hybrid DFT (HSE06) run on CaY2ZrO6 in #146 finished: calculated Eg^dir = 6.45 eV